Q: What does DFT (PBE) give for GaAl2B3As6 [Cm, No. 8]?
A: The formation energy is -0.04 eV per atom.

Task: estimate the DFT (PBE) result for BaSc2B2O7 [R32].
Answer: formation energy -2.99 eV per atom